Calculated properties

B substituting for Si at the coincidence interface of C54 TiSi2(001) with bcc Ta(110) (substituting for Si 0.4 Å from the interface plane, one solute atom per 1.18 nm², matched at 6:15 surface cells, rotated by 10.7°, Ta strained by 1.6% and 0.2%, with a the shortest axis and c the longest) was studied in r²SCAN (remark: not checked against measurements; an idealized interface, with no sites tried inside the Ta; may depend strongly on the coverage), where its segregation energy from a substitutional site in bulk TiSi2 (negative if bound) equals -1.11 eV. Within HSE06 on r2SCAN+rVV10 geometries, layered hexagonal (held flat) AlN with C on 4.17% of the anion sites and O on 4.17% of the anion sites (stress-free, Al48C2N44O2 cell) (remark: not checked against measurements) is found to have an energy relative to the wurtzite phase of 201.8 meV per formula unit. the reaction RuO(Cp)* → RuO* + (Cp)* on Ru(10-15) was studied in harmonic transition-state theory on rev-vdW-DF2 (remark: this method missed its lab check on barriers; an adsorbate's ring lies on the surface, and has nearly left its metal; the barrier may be too low, as DFT didn't follow the whole path), where its log10 of the forward rate constant in s⁻¹ (200 °C) equals 10.0, its log10 of the forward rate constant in s⁻¹ (300 °C) equals 10.6 and its log10 of the forward rate constant in s⁻¹ (400 °C) equals 10.9. Within r2SCAN molecular dynamics, the recoil ejection of HfCl from the surface of initially bare amorphous HfO2, with O replaced by 2 Cl at 2.5 per nm² (collective outward surface-normal recoil of 19.79 eV on HfCl with its co-shared ligands, 3 Hf-O, 3 Hf-Cl and 1 Cl-Hf substrate bonds, Hf 3.63 Å below the highest atom, 1.19 nm² cell, 0 K, one trajectory, ejecta = kicked atoms and ligands that came along, less those that separated) (remark: may be off, as the trajectory didn't conserve energy well; a learned potential made the glass) is found to have a greatest force pulling the departing fragment back of 7.88 eV/Å and a rise of the departing fragment at the greatest force of 0.84 Å. Within ωB97X-D3(BJ), the gas-phase abstraction Ti(N(CH3)2)3Cp + CH3 → Ti(CH3NCH2)(N(CH3)2)2Cp + CH4 is found to have an activation entropy at 298 K and 1 bar (from separated reactants, doublet path) of -149.1 J/(mol K) and a zero-point contribution to the activation enthalpy (from separated reactants, doublet path) of -1.2 kJ/mol. The adsorbed product of the step O-Sn(NMe2)3* + H2O → O-Sn(NMe2)2(OH)* + HNMe2 (earlier: Sn(NMe2)4 binds at O-H and loses NMe2 as HNMe2) on a-InGaZnO4 (6.9 OH/nm²) (coverage 0.86 × 10¹⁴ cm⁻²) was studied in r2SCAN on r2SCAN+rVV10 geometries (remark: one small patch, and a learned potential made the glass; the surface is metastable, as it has a lower form; the product may have lower forms), where its shift of the vacuum level by the adsorbate (relative to the adsorbate-free surface) equals 0.32 eV. Within ωB97M-V//ωB97X-D3(BJ), gaseous Pt(NH2)(acac)⁺ (cation of: (acetylacetonato)(amido)platinum) is found to have a ground-state spin multiplicity of 2. Within r²SCAN, a Zn atom (bonded to 4 O; 1.98 Å from the defect) at an O vacancy with one H 4.0 Å away (charge -1; as H on metal; the missing O was bonded to 4 Zn; the metals nearest to the vacant site are In at 1.9 Å, Zn at 2.0 Å, Zn at 2.0 Å, Zn at 2.0 Å and In at 3.2 Å) in a-In-Zn-O (cation ratio In:Zn = 1:5) (remark: not checked against measurements; a learned potential made the glass; it may ionize in a larger cell; metals trap two of the electrons, and in HSE06 such forms are almost never as stable as charge +1; without the cell's charged background, about 0.2 eV higher per unit of positive charge; with the core hole its sign may differ) is found to have an initial-state Zn 1s binding-energy shift (relative to its element's mean in the defect-free film) of -0.02 eV and an initial-state Zn 1s binding-energy shift (relative to the same atom without the defect) of 0.23 eV. Within rev-vdW-DF2, the reaction Al(N(CH3)2)(MeCp)* → Al(MeCp)* + N(CH3)2* on Al-terminated D023-ZrAl3(110) (remark: this method puts whole depositions too far uphill) is found to have a reaction energy (each species adsorbed separately) of -0.13 eV. Within r2SCAN on HSE06 geometries, the Nb–C complex (Nb_Zr–C_O) in monoclinic zirconium(IV) oxide in P2_1/c (charge -2, spin 1/2, on the O site with 4 Zr at a mean 2.21 Å, about C1 symmetry, nucleus: Zr with 7 O at 2.06 to 2.27 Å, 3.46 Å from the atom with the most spin) is found to have a net spin on the atom (in its Voronoi cell) of 0.009 electrons. gaseous SiH3(OPh) (name: (phenoxy)silane) was studied in G0W0@ωB97X-D3(BJ)//ωB97X-D3(BJ), where its binding energy of occupied level 7 (counted from the highest, with levels of like energy grouped) equals 12.9 eV, its binding energy of occupied level 8 (counted from the highest, with levels of like energy grouped) equals 13.4 eV, its binding energy of occupied level 9 (counted from the highest, with levels of like energy grouped) equals 14.7 eV, its binding energy of occupied level 10 (counted from the highest, with levels of like energy grouped) equals 14.7 eV, its binding energy of occupied level 11 (counted from the highest, with levels of like energy grouped) equals 15.2 eV and its binding energy of occupied level 12 (counted from the highest, with levels of like energy grouped) equals 16.0 eV. Within HSE06 on r2SCAN geometries, an O atom (bonded to 3 In and 1 Zn; to 4 In without the defect; 2.80 Å from the defect) at an O vacancy (charge +2; the missing O was bonded to 1 In and 2 Zn; nearest metals In at 2.2 Å, Zn at 2.3 Å, Zn at 2.5 Å, In at 3.2 Å and In at 3.7 Å) in amorphous In-Zn oxide (In:Zn = 5:1) (remark: such values missed their lab check; a learned potential made the glass; the sign means little, as η is near 1) is found to have a quadrupole coupling C_Q of ¹⁷O of 3.10 MHz.